Relaxed structures from a DFT study of O on N's site next to Sn on Ga's site in GaN (P63mc)

They can include metastable forms and reference structures, such as a clean host or a free molecule. Learned potentials proposed many of the starting structures, and made any amorphous part.

A periodic cell (Ga77N77OSn, charge +2), relaxed in HSE06:
156
Lattice="11.1469 -2.7582 5.178 -1.5924 -8.2745 10.356 6.3697 -5.5163 -10.356" pbc="T T T"
N 7.966 -6.435 -8.4
Ga 6.371 -7.357 -7.769
N 6.371 -7.359 -5.816
N 9.559 -7.359 -5.814
N 12.741 -7.355 -5.801
N 4.779 -4.594 -5.804
Ga 6.37 -9.197 -5.181
Ga 9.549 -9.196 -5.173
Ga 7.963 -6.45 -5.198
Ga 4.778 -6.442 -5.193
Ga 11.145 -6.435 -5.174
N 6.368 -9.196 -3.227
N 9.553 -9.196 -3.224
N 12.74 -9.194 -3.225
N 15.928 -9.191 -3.219
N 4.773 -6.448 -3.235
N 7.963 -6.446 -3.221
N 11.148 -6.436 -3.224
N 3.173 -3.673 -3.234
N 6.368 -3.675 -3.185
Ga 4.742 -4.617 -2.653
Ga 7.983 -4.608 -2.746
Ga 4.775 -10.115 -2.592
Ga 7.96 -10.114 -2.592
Ga 11.149 -10.113 -2.592
Ga 14.334 -10.11 -2.591
Ga 6.36 -7.365 -2.604
Ga 9.568 -7.366 -2.6
Ga 12.744 -7.358 -2.592
Ga 15.927 -7.353 -2.586
N 4.708 -4.649 -0.676
O 8.014 -4.625 -0.659
N 6.37 -12.869 -0.637
N 4.775 -10.114 -0.638
N 7.961 -10.104 -0.637
N 11.151 -10.109 -0.641
N 14.333 -10.108 -0.64
N 3.17 -7.37 -0.643
N 9.565 -7.353 -0.645
N 12.739 -7.355 -0.64
N 6.367 -7.341 -0.642
N 11.154 -4.605 -0.645
N 3.19 -1.841 -0.638
Ga 4.779 -11.953 0.004
Ga 7.953 -11.941 0.001
Ga 11.149 -11.941 -0.001
Ga 14.34 -11.939 -0.003
Ga 6.363 -9.21 0
Ga 9.564 -9.211 -0.002
Ga 12.743 -9.193 -0.004
Ga 7.978 -6.567 0.031
Ga 4.744 -6.493 0.01
Ga 11.16 -6.443 0.004
Ga 14.326 -6.432 -0.013
Ga 3.118 -3.67 0.005
Sn 6.318 -3.647 -0.003
Ga 1.587 -0.912 0.003
N 9.558 -14.713 1.949
N 11.147 -11.953 1.95
N 14.331 -11.956 1.949
N 9.553 -9.191 1.947
N 12.737 -9.195 1.949
N 1.592 -6.435 1.949
N 4.775 -6.435 1.949
N 7.96 -6.428 1.943
N 3.188 -3.679 1.948
N 9.549 -3.68 1.944
N 4.78 -11.951 1.959
N 7.96 -11.951 1.955
N 3.187 -9.195 1.952
N 6.369 -9.188 1.951
N 11.142 -6.433 1.951
N 6.379 -3.683 2.02
Ga 6.37 -12.87 2.592
Ga 9.554 -12.862 2.589
Ga 12.74 -12.862 2.592
Ga 4.777 -10.113 2.589
Ga 7.963 -10.111 2.584
Ga 11.146 -10.114 2.586
Ga 14.321 -10.122 2.58
Ga 3.174 -7.361 2.59
Ga 6.361 -7.359 2.597
Ga 9.564 -7.364 2.595
Ga 12.731 -7.361 2.581
Ga 1.583 -4.6 2.59
Ga 4.738 -4.622 2.628
Ga 7.998 -4.616 2.632
Ga 11.16 -4.602 2.598
Ga 3.183 -1.838 2.592
Ga 6.373 -1.793 2.629
N 14.333 -15.631 4.544
N 9.557 -12.874 4.54
N 12.736 -12.878 4.541
N 1.594 -10.113 4.536
N 4.779 -10.11 4.55
N 7.965 -10.11 4.538
N 11.143 -10.116 4.537
N 3.184 -7.351 4.538
N 9.548 -7.354 4.538
N 12.721 -7.362 4.534
N 6.37 -7.348 4.539
N 1.593 -4.597 4.539
N 11.147 -4.595 4.542
N 6.371 -12.871 4.56
N 4.777 -4.598 4.553
N 7.969 -4.597 4.554
Ga 12.744 -14.71 5.189
Ga 11.149 -11.952 5.174
Ga 14.324 -11.966 5.178
Ga 4.773 -11.946 5.162
Ga 7.975 -11.945 5.156
Ga 3.18 -9.187 5.165
Ga 6.377 -9.187 5.164
Ga 9.557 -9.193 5.175
Ga 12.728 -9.201 5.176
Ga 1.591 -6.433 5.175
Ga 4.775 -6.441 5.184
Ga 7.962 -6.439 5.187
Ga 11.133 -6.435 5.179
Ga 6.37 -3.679 5.188
Ga 9.561 -3.673 5.192
N 12.742 -14.711 7.136
N 11.149 -11.951 7.127
N 7.972 -11.947 7.134
N 3.175 -9.185 7.122
N 6.379 -9.183 7.12
N 9.556 -9.192 7.129
N 1.587 -6.433 7.127
N 4.776 -6.436 7.131
N 7.965 -6.433 7.131
N 11.147 -6.435 7.128
Ga 4.778 -10.07 7.704
Ga 9.572 -12.876 7.754
Ga 12.741 -12.872 7.761
Ga 1.589 -10.11 7.76
Ga 7.967 -10.099 7.752
Ga 11.148 -10.113 7.762
Ga 0 -7.352 7.767
Ga 9.556 -7.352 7.764
Ga 3.179 -7.342 7.759
Ga 6.373 -7.341 7.761
N 7.951 -10.118 9.714
N 11.144 -10.114 9.716
N 4.79 -10.025 9.681
N 9.553 -7.354 9.717
N 3.181 -7.334 9.714
N 6.375 -7.336 9.714
Ga 8.086 -11.899 10.388
Ga 11.168 -11.947 10.354
Ga 9.569 -9.181 10.355
Ga 3.146 -9.14 10.361
Ga 6.406 -9.138 10.368
N 11.144 -11.951 12.306
N 6.37 -9.195 12.308
N 9.55 -9.198 12.304
Ga 7.965 -10.103 12.958

A periodic cell (Ga77N77OSn), relaxed in HSE06:
156
Lattice="11.1469 -2.7582 5.178 -1.5924 -8.2745 10.356 6.3697 -5.5163 -10.356" pbc="T T T"
N 7.952 -6.431 -8.403
Ga 6.36 -7.357 -7.776
N 6.362 -7.366 -5.828
N 9.563 -7.36 -5.819
N 12.735 -7.332 -5.773
N 4.792 -4.597 -5.807
Ga 6.363 -9.201 -5.18
Ga 9.544 -9.192 -5.161
Ga 7.961 -6.459 -5.212
Ga 4.78 -6.439 -5.185
Ga 11.137 -6.424 -5.159
N 7.962 -6.482 -3.275
N 6.364 -9.202 -3.227
N 9.554 -9.202 -3.216
N 12.737 -9.195 -3.227
N 15.919 -9.188 -3.226
N 4.776 -6.439 -3.232
N 11.143 -6.433 -3.21
N 3.184 -3.672 -3.232
N 6.396 -3.691 -3.195
Ga 8.035 -4.639 -2.725
Ga 4.773 -10.119 -2.593
Ga 7.961 -10.114 -2.586
Ga 11.15 -10.121 -2.59
Ga 14.328 -10.112 -2.593
Ga 6.367 -7.359 -2.608
Ga 9.559 -7.363 -2.571
Ga 12.742 -7.357 -2.591
Ga 15.928 -7.352 -2.584
Ga 4.763 -4.603 -2.597
O 8.676 -5.01 -0.992
N 6.38 -7.333 -0.65
N 4.656 -4.61 -0.652
N 6.358 -12.865 -0.636
N 4.778 -10.108 -0.64
N 7.956 -10.111 -0.634
N 11.173 -10.145 -0.638
N 14.34 -10.117 -0.64
N 9.612 -7.454 -0.623
N 3.181 -7.361 -0.637
N 12.762 -7.367 -0.639
N 11.264 -4.595 -0.625
N 3.165 -1.828 -0.63
Ga 11.155 -11.97 -0.001
Ga 14.336 -11.952 -0.001
Ga 4.77 -11.947 -0.003
Ga 7.944 -11.941 0.002
Ga 9.582 -9.251 0.006
Ga 3.185 -9.194 -0.001
Ga 6.37 -9.185 -0.008
Ga 12.748 -9.202 -0.003
Ga 8.028 -6.514 -0.021
Ga 4.764 -6.435 -0.001
Ga 11.167 -6.446 -0.015
Ga 14.341 -6.435 -0.005
Ga 3.126 -3.664 0.01
Sn 6.496 -3.749 0.001
Ga 1.574 -0.911 -0.002
N 6.369 -9.179 1.944
N 7.968 -6.42 1.927
N 11.149 -6.436 1.944
N 9.545 -3.691 1.928
N 9.537 -14.693 1.959
N 11.15 -11.955 1.952
N 14.331 -11.954 1.951
N 4.775 -11.946 1.951
N 7.953 -11.943 1.955
N 3.192 -9.19 1.951
N 9.561 -9.202 1.957
N 12.742 -9.195 1.952
N 1.593 -6.432 1.952
N 4.772 -6.423 1.953
N 3.157 -3.672 1.96
N 6.303 -3.639 2.127
Ga 6.365 -12.867 2.587
Ga 9.55 -12.858 2.586
Ga 12.741 -12.871 2.59
Ga 4.782 -10.107 2.587
Ga 7.96 -10.101 2.58
Ga 11.153 -10.117 2.591
Ga 14.331 -10.115 2.588
Ga 3.184 -7.353 2.588
Ga 9.56 -7.355 2.578
Ga 12.738 -7.355 2.584
Ga 6.368 -7.339 2.578
Ga 1.573 -4.595 2.592
Ga 4.726 -4.597 2.638
Ga 7.945 -4.587 2.602
Ga 11.15 -4.601 2.581
Ga 3.177 -1.835 2.589
Ga 6.346 -1.794 2.64
N 14.327 -15.628 4.535
N 6.378 -12.874 4.544
N 9.565 -12.869 4.533
N 12.744 -12.871 4.542
N 1.634 -10.115 4.539
N 4.794 -10.115 4.543
N 7.967 -10.1 4.527
N 11.149 -10.115 4.542
N 3.187 -7.354 4.541
N 9.54 -7.353 4.531
N 12.702 -7.354 4.537
N 6.368 -7.348 4.532
N 1.587 -4.594 4.543
N 11.134 -4.592 4.536
N 4.756 -4.605 4.579
N 7.96 -4.595 4.551
Ga 7.983 -11.938 5.143
Ga 12.743 -14.703 5.191
Ga 4.788 -11.952 5.18
Ga 11.153 -11.952 5.179
Ga 3.205 -9.192 5.176
Ga 6.38 -9.186 5.169
Ga 9.559 -9.19 5.17
Ga 12.737 -9.191 5.176
Ga 1.597 -6.43 5.178
Ga 4.775 -6.442 5.19
Ga 7.956 -6.433 5.178
Ga 11.123 -6.433 5.171
Ga 6.359 -3.672 5.172
Ga 9.547 -3.672 5.179
N 12.746 -14.707 7.14
N 11.16 -11.952 7.128
N 8.004 -11.931 7.08
N 3.184 -9.194 7.127
N 6.375 -9.192 7.122
N 9.56 -9.191 7.126
N 1.589 -6.436 7.131
N 4.777 -6.447 7.139
N 7.959 -6.436 7.13
N 11.133 -6.435 7.124
Ga 7.967 -10.113 7.747
Ga 9.569 -12.87 7.782
Ga 12.749 -12.868 7.769
Ga 1.595 -10.112 7.773
Ga 4.78 -10.096 7.761
Ga 11.151 -10.115 7.764
Ga -0.003 -7.353 7.768
Ga 3.18 -7.355 7.772
Ga 6.372 -7.357 7.77
Ga 9.548 -7.356 7.765
N 7.956 -10.14 9.706
N 11.157 -10.109 9.718
N 4.731 -9.999 9.705
N 6.384 -7.36 9.721
N 9.551 -7.365 9.717
N 3.165 -7.327 9.722
Ga 8.064 -11.973 10.336
Ga 9.557 -9.204 10.349
Ga 11.211 -11.944 10.366
Ga 3.144 -9.155 10.366
Ga 6.371 -9.19 10.358
N 11.154 -11.948 12.318
N 6.359 -9.197 12.312
N 9.546 -9.201 12.303
Ga 7.952 -10.12 12.936

A periodic cell (Ga77N77OSn, charge +2), relaxed in DD-r2SCAN (18.4% exact exchange):
156
Lattice="11.0986 -2.7462 5.1569 -1.5855 -8.2385 10.3138 6.342 -5.4924 -10.3138" pbc="T T T"
N 7.931 -6.408 -8.366
Ga 6.343 -7.325 -7.737
N 6.344 -7.328 -5.791
N 9.518 -7.328 -5.79
N 12.685 -7.323 -5.776
N 4.759 -4.575 -5.779
Ga 6.342 -9.158 -5.159
Ga 9.508 -9.157 -5.151
Ga 4.757 -6.415 -5.171
Ga 7.928 -6.423 -5.176
Ga 11.097 -6.407 -5.152
N 6.34 -9.157 -3.213
N 9.511 -9.157 -3.21
N 12.685 -9.155 -3.211
N 15.859 -9.151 -3.204
N 4.752 -6.421 -3.222
N 7.929 -6.419 -3.207
N 11.099 -6.409 -3.211
N 3.158 -3.657 -3.221
N 6.341 -3.66 -3.17
Ga 7.95 -4.589 -2.731
Ga 4.754 -10.072 -2.58
Ga 7.925 -10.071 -2.58
Ga 11.101 -10.07 -2.581
Ga 14.272 -10.067 -2.579
Ga 6.332 -7.334 -2.592
Ga 9.527 -7.335 -2.589
Ga 12.689 -7.327 -2.58
Ga 15.858 -7.322 -2.574
Ga 4.72 -4.598 -2.642
N 4.685 -4.631 -0.674
O 7.983 -4.608 -0.658
N 6.343 -12.814 -0.634
N 4.754 -10.07 -0.635
N 7.926 -10.06 -0.634
N 11.103 -10.066 -0.638
N 14.271 -10.065 -0.637
N 3.155 -7.339 -0.641
N 6.34 -7.309 -0.639
N 9.524 -7.322 -0.642
N 12.684 -7.324 -0.637
N 11.105 -4.586 -0.642
N 3.177 -1.833 -0.635
Ga 4.758 -11.901 0.005
Ga 7.918 -11.889 0.002
Ga 11.101 -11.889 0
Ga 14.277 -11.887 -0.002
Ga 6.335 -9.17 0.001
Ga 9.523 -9.171 -0.001
Ga 12.687 -9.154 -0.003
Ga 4.722 -6.466 0.01
Ga 7.944 -6.537 0.03
Ga 11.112 -6.415 0.005
Ga 14.264 -6.405 -0.012
Ga 3.104 -3.655 0.005
Sn 6.292 -3.633 -0.003
Ga 1.58 -0.908 0.004
N 9.517 -14.65 1.941
N 7.926 -11.9 1.947
N 11.098 -11.901 1.942
N 14.268 -11.905 1.941
N 3.173 -9.155 1.945
N 9.511 -9.152 1.939
N 12.681 -9.155 1.941
N 6.341 -9.149 1.943
N 1.585 -6.408 1.941
N 4.754 -6.408 1.942
N 7.926 -6.399 1.934
N 11.093 -6.406 1.943
N 3.175 -3.664 1.94
N 9.507 -3.665 1.936
N 4.759 -11.9 1.951
N 6.351 -3.668 2.014
Ga 6.342 -12.815 2.582
Ga 9.513 -12.807 2.579
Ga 12.684 -12.806 2.583
Ga 4.756 -10.07 2.58
Ga 7.928 -10.068 2.575
Ga 11.097 -10.07 2.577
Ga 14.258 -10.079 2.571
Ga 3.16 -7.33 2.58
Ga 6.333 -7.327 2.587
Ga 9.522 -7.332 2.585
Ga 12.675 -7.329 2.572
Ga 1.576 -4.581 2.58
Ga 4.717 -4.602 2.619
Ga 7.963 -4.597 2.623
Ga 11.111 -4.583 2.588
Ga 3.169 -1.831 2.582
Ga 6.345 -1.786 2.62
N 14.271 -15.563 4.526
N 6.343 -12.816 4.543
N 9.515 -12.819 4.522
N 12.68 -12.823 4.523
N 1.587 -10.069 4.518
N 4.758 -10.066 4.532
N 7.93 -10.067 4.52
N 11.093 -10.073 4.519
N 3.17 -7.319 4.52
N 6.343 -7.316 4.52
N 9.506 -7.323 4.52
N 12.664 -7.33 4.516
N 1.586 -4.577 4.521
N 4.756 -4.579 4.536
N 7.934 -4.578 4.537
N 11.099 -4.576 4.524
Ga 4.752 -11.895 5.144
Ga 7.941 -11.893 5.137
Ga 3.166 -9.147 5.145
Ga 6.35 -9.147 5.144
Ga 12.689 -14.647 5.169
Ga 11.101 -11.901 5.154
Ga 14.261 -11.915 5.158
Ga 9.515 -9.154 5.155
Ga 12.672 -9.162 5.156
Ga 1.584 -6.406 5.155
Ga 4.754 -6.413 5.164
Ga 7.927 -6.412 5.167
Ga 11.084 -6.408 5.159
Ga 6.342 -3.663 5.168
Ga 9.52 -3.657 5.172
N 12.687 -14.648 7.108
N 7.938 -11.896 7.106
N 11.101 -11.899 7.098
N 9.514 -9.153 7.1
N 3.16 -9.145 7.093
N 6.352 -9.143 7.091
N 1.58 -6.406 7.099
N 4.755 -6.409 7.103
N 7.931 -6.405 7.103
N 11.099 -6.408 7.099
Ga 9.531 -12.821 7.724
Ga 12.686 -12.816 7.731
Ga 1.581 -10.066 7.729
Ga 7.933 -10.056 7.722
Ga 11.099 -10.069 7.731
Ga 4.757 -10.026 7.673
Ga -0.001 -7.321 7.736
Ga 3.165 -7.31 7.729
Ga 6.346 -7.309 7.731
Ga 9.514 -7.321 7.734
N 4.769 -9.98 9.641
N 7.916 -10.075 9.675
N 11.096 -10.071 9.677
N 3.167 -7.302 9.675
N 6.348 -7.304 9.675
N 9.511 -7.324 9.678
Ga 11.119 -11.896 10.313
Ga 8.05 -11.85 10.346
Ga 3.132 -9.1 10.32
Ga 6.378 -9.098 10.326
Ga 9.527 -9.142 10.313
N 11.095 -11.899 12.256
N 6.342 -9.156 12.258
N 9.508 -9.158 12.255
Ga 7.93 -10.06 12.906

A periodic cell (Ga77N77OSn), relaxed in DD-r2SCAN (18.4% exact exchange):
156
Lattice="11.0986 -2.7462 5.1569 -1.5855 -8.2385 10.3138 6.342 -5.4924 -10.3138" pbc="T T T"
N 7.917 -6.404 -8.368
Ga 6.332 -7.325 -7.744
N 6.334 -7.335 -5.804
N 9.522 -7.329 -5.794
N 4.772 -4.578 -5.782
N 12.68 -7.3 -5.748
Ga 6.335 -9.162 -5.158
Ga 4.759 -6.412 -5.162
Ga 7.926 -6.432 -5.19
Ga 9.502 -9.153 -5.138
Ga 11.088 -6.397 -5.136
N 7.927 -6.456 -3.262
N 6.336 -9.163 -3.213
N 9.512 -9.163 -3.202
N 12.682 -9.156 -3.212
N 15.85 -9.148 -3.212
N 4.755 -6.411 -3.218
N 11.094 -6.405 -3.195
N 3.17 -3.657 -3.218
N 6.37 -3.676 -3.179
Ga 8.002 -4.62 -2.713
Ga 4.752 -10.076 -2.581
Ga 7.926 -10.071 -2.575
Ga 11.101 -10.078 -2.578
Ga 14.266 -10.069 -2.581
Ga 6.34 -7.328 -2.597
Ga 9.518 -7.333 -2.558
Ga 12.687 -7.326 -2.579
Ga 15.859 -7.32 -2.572
Ga 4.742 -4.584 -2.585
O 8.651 -4.996 -0.996
N 6.33 -12.81 -0.632
N 4.758 -10.064 -0.637
N 7.921 -10.068 -0.631
N 11.125 -10.103 -0.635
N 14.278 -10.074 -0.636
N 9.572 -7.425 -0.619
N 3.167 -7.33 -0.634
N 6.353 -7.299 -0.647
N 12.707 -7.336 -0.636
N 4.634 -4.59 -0.648
N 11.219 -4.576 -0.621
N 3.15 -1.821 -0.626
Ga 4.749 -11.895 -0.002
Ga 7.909 -11.89 0.003
Ga 11.106 -11.919 0
Ga 14.274 -11.901 0
Ga 3.171 -9.154 0
Ga 9.54 -9.213 0.008
Ga 12.692 -9.163 -0.002
Ga 6.342 -9.144 -0.007
Ga 7.995 -6.484 -0.022
Ga 4.742 -6.408 0
Ga 11.12 -6.419 -0.015
Ga 14.279 -6.407 -0.004
Sn 6.467 -3.733 0.005
Ga 3.112 -3.648 0.011
Ga 1.566 -0.907 -0.001
N 4.755 -11.894 1.944
N 7.918 -11.891 1.948
N 11.101 -11.904 1.945
N 14.269 -11.902 1.944
N 3.178 -9.15 1.944
N 12.687 -9.156 1.945
N 6.341 -9.139 1.937
N 1.586 -6.405 1.944
N 4.751 -6.395 1.945
N 7.934 -6.392 1.918
N 11.101 -6.408 1.936
N 9.502 -3.677 1.92
N 9.495 -14.629 1.952
N 9.519 -9.163 1.95
N 3.142 -3.656 1.953
N 6.273 -3.622 2.123
Ga 6.337 -12.812 2.578
Ga 9.508 -12.802 2.577
Ga 12.686 -12.817 2.581
Ga 4.762 -10.064 2.577
Ga 7.925 -10.058 2.571
Ga 11.104 -10.073 2.582
Ga 14.269 -10.072 2.578
Ga 3.17 -7.322 2.579
Ga 6.341 -7.307 2.568
Ga 9.518 -7.324 2.567
Ga 12.683 -7.323 2.575
Ga 1.565 -4.576 2.582
Ga 4.703 -4.578 2.629
Ga 7.909 -4.567 2.594
Ga 11.101 -4.581 2.571
Ga 3.163 -1.827 2.58
Ga 6.317 -1.785 2.632
N 14.264 -15.561 4.517
N 6.35 -12.819 4.526
N 9.523 -12.814 4.516
N 12.689 -12.816 4.524
N 1.628 -10.072 4.522
N 4.774 -10.072 4.526
N 7.932 -10.057 4.509
N 11.101 -10.071 4.525
N 3.173 -7.323 4.523
N 6.34 -7.316 4.514
N 9.498 -7.322 4.513
N 12.646 -7.323 4.519
N 1.58 -4.575 4.526
N 7.925 -4.576 4.534
N 11.085 -4.573 4.517
N 4.735 -4.586 4.562
Ga 7.948 -11.886 5.123
Ga 6.352 -9.146 5.149
Ga 12.687 -14.64 5.171
Ga 4.768 -11.901 5.162
Ga 11.104 -11.901 5.16
Ga 3.192 -9.152 5.157
Ga 9.517 -9.151 5.15
Ga 12.681 -9.151 5.156
Ga 1.59 -6.403 5.158
Ga 4.754 -6.414 5.17
Ga 7.921 -6.406 5.158
Ga 11.074 -6.405 5.151
Ga 6.331 -3.657 5.153
Ga 9.506 -3.657 5.16
N 12.691 -14.644 7.112
N 7.97 -11.88 7.051
N 11.112 -11.9 7.1
N 3.17 -9.155 7.099
N 6.348 -9.153 7.094
N 9.518 -9.151 7.097
N 1.582 -6.409 7.102
N 4.756 -6.42 7.11
N 7.924 -6.409 7.101
N 11.084 -6.407 7.095
Ga 12.694 -12.812 7.738
Ga 1.588 -10.069 7.743
Ga 4.759 -10.053 7.731
Ga 7.932 -10.07 7.716
Ga 11.102 -10.072 7.733
Ga -0.003 -7.321 7.738
Ga 3.166 -7.323 7.742
Ga 6.344 -7.326 7.74
Ga 9.507 -7.325 7.734
Ga 9.528 -12.814 7.752
N 7.92 -10.098 9.667
N 11.109 -10.065 9.679
N 4.709 -9.956 9.667
N 3.15 -7.296 9.684
N 6.357 -7.329 9.682
N 9.509 -7.335 9.679
Ga 8.028 -11.926 10.292
Ga 11.164 -11.892 10.326
Ga 6.343 -9.151 10.317
Ga 9.514 -9.166 10.308
Ga 3.129 -9.115 10.326
N 11.106 -11.896 12.269
N 6.331 -9.158 12.263
N 9.504 -9.163 12.253
Ga 7.917 -10.078 12.884

A periodic cell (Ga77N77OSn, charge +2), relaxed in r2SCAN:
156
Lattice="11.1433 -2.7573 5.1844 -1.5919 -8.2718 10.3687 6.3676 -5.5145 -10.3687" pbc="T T T"
N 7.963 -6.434 -8.411
Ga 6.368 -7.355 -7.777
N 6.369 -7.358 -5.824
N 9.556 -7.357 -5.822
N 12.736 -7.352 -5.808
N 4.778 -4.593 -5.811
Ga 6.368 -9.195 -5.186
Ga 9.546 -9.194 -5.177
Ga 4.776 -6.44 -5.198
Ga 7.96 -6.449 -5.203
Ga 11.141 -6.433 -5.179
N 6.365 -9.193 -3.231
N 9.55 -9.194 -3.228
N 12.736 -9.192 -3.23
N 15.922 -9.188 -3.223
N 4.771 -6.447 -3.241
N 7.96 -6.446 -3.226
N 11.144 -6.435 -3.229
N 3.171 -3.672 -3.239
N 6.366 -3.674 -3.19
Ga 4.74 -4.617 -2.655
Ga 7.981 -4.608 -2.745
Ga 4.773 -10.112 -2.593
Ga 7.957 -10.111 -2.593
Ga 11.146 -10.11 -2.594
Ga 14.329 -10.108 -2.592
Ga 6.358 -7.363 -2.605
Ga 9.565 -7.364 -2.601
Ga 12.74 -7.356 -2.593
Ga 15.922 -7.351 -2.587
N 4.699 -4.652 -0.68
O 8.02 -4.629 -0.665
N 6.368 -12.866 -0.638
N 4.774 -10.111 -0.64
N 7.958 -10.101 -0.639
N 11.148 -10.107 -0.642
N 14.328 -10.105 -0.642
N 3.168 -7.369 -0.645
N 9.563 -7.353 -0.646
N 12.735 -7.353 -0.641
N 6.365 -7.339 -0.643
N 11.151 -4.604 -0.646
N 3.189 -1.84 -0.639
Ga 4.777 -11.949 0.006
Ga 7.95 -11.937 0.003
Ga 11.146 -11.938 0.001
Ga 14.335 -11.935 -0.001
Ga 6.36 -9.208 0.002
Ga 9.561 -9.209 0
Ga 12.739 -9.191 -0.002
Ga 7.976 -6.566 0.032
Ga 4.742 -6.493 0.012
Ga 11.157 -6.441 0.006
Ga 14.321 -6.431 -0.012
Ga 3.116 -3.669 0.007
Sn 6.317 -3.647 -0.002
Ga 1.586 -0.912 0.005
N 9.55 -9.189 1.949
N 7.958 -6.426 1.945
N 9.546 -3.679 1.947
N 9.555 -14.709 1.951
N 14.326 -11.953 1.95
N 4.778 -11.948 1.96
N 7.957 -11.948 1.957
N 11.143 -11.949 1.952
N 3.185 -9.193 1.954
N 6.367 -9.186 1.953
N 12.733 -9.192 1.951
N 1.591 -6.434 1.951
N 4.773 -6.434 1.952
N 11.138 -6.432 1.953
N 3.186 -3.678 1.95
N 6.376 -3.683 2.03
Ga 6.367 -12.867 2.596
Ga 9.551 -12.858 2.594
Ga 12.735 -12.857 2.598
Ga 4.775 -10.11 2.594
Ga 7.96 -10.108 2.59
Ga 11.142 -10.111 2.592
Ga 14.316 -10.119 2.585
Ga 3.172 -7.36 2.595
Ga 6.359 -7.357 2.602
Ga 9.561 -7.362 2.6
Ga 12.727 -7.359 2.586
Ga 1.582 -4.6 2.595
Ga 4.735 -4.621 2.634
Ga 7.996 -4.615 2.638
Ga 11.157 -4.602 2.603
Ga 3.182 -1.838 2.597
Ga 6.37 -1.792 2.635
N 14.328 -15.626 4.549
N 9.554 -12.871 4.545
N 12.732 -12.875 4.546
N 1.593 -10.11 4.541
N 7.962 -10.107 4.543
N 11.139 -10.113 4.543
N 9.544 -7.353 4.544
N 12.716 -7.36 4.539
N 3.183 -7.349 4.544
N 6.368 -7.346 4.544
N 1.592 -4.596 4.544
N 11.143 -4.594 4.547
N 6.369 -12.868 4.564
N 4.777 -10.107 4.554
N 4.775 -4.597 4.56
N 7.966 -4.596 4.56
Ga 12.74 -14.706 5.197
Ga 14.319 -11.963 5.187
Ga 4.772 -11.943 5.171
Ga 7.972 -11.941 5.165
Ga 11.145 -11.949 5.183
Ga 3.179 -9.184 5.173
Ga 6.375 -9.185 5.172
Ga 9.553 -9.191 5.183
Ga 12.723 -9.199 5.185
Ga 1.591 -6.432 5.184
Ga 4.773 -6.439 5.192
Ga 7.959 -6.438 5.196
Ga 11.129 -6.434 5.187
Ga 6.368 -3.678 5.195
Ga 9.558 -3.672 5.2
N 12.738 -14.707 7.144
N 7.97 -11.944 7.142
N 11.146 -11.947 7.135
N 3.173 -9.182 7.13
N 6.378 -9.18 7.128
N 9.552 -9.19 7.137
N 1.586 -6.431 7.136
N 4.775 -6.434 7.14
N 7.962 -6.431 7.14
N 11.143 -6.434 7.136
Ga 4.777 -10.067 7.714
Ga 9.569 -12.873 7.766
Ga 12.737 -12.868 7.773
Ga 1.588 -10.107 7.771
Ga 7.964 -10.097 7.764
Ga 11.144 -10.11 7.774
Ga -0.001 -7.35 7.778
Ga 9.552 -7.35 7.776
Ga 3.178 -7.34 7.771
Ga 6.371 -7.339 7.773
N 7.948 -10.115 9.725
N 11.141 -10.111 9.728
N 4.788 -10.015 9.69
N 9.55 -7.353 9.728
N 3.18 -7.331 9.726
N 6.374 -7.333 9.725
Ga 8.084 -11.896 10.402
Ga 11.164 -11.944 10.369
Ga 9.566 -9.178 10.37
Ga 3.144 -9.136 10.376
Ga 6.404 -9.134 10.383
N 11.14 -11.947 12.32
N 6.368 -9.192 12.323
N 9.547 -9.195 12.319
Ga 7.963 -10.1 12.976
